{"compound": "YSc2Pt9", "space_group": "P4/mmm", "system": "neutral Pt vacancy (site 4 of 4), 24-atom cell, from the pure elements", "method": "r2SCAN", "ΔEf [eV]": 1.6}